First-principles data

Within DD-RSH-CAM, a substitutional iridium impurity at the indium site (Ir(In)) in zinc blende InAs (remark: this method missed its lab check) is found to have a minimum stable charge q_min of 0.00 e.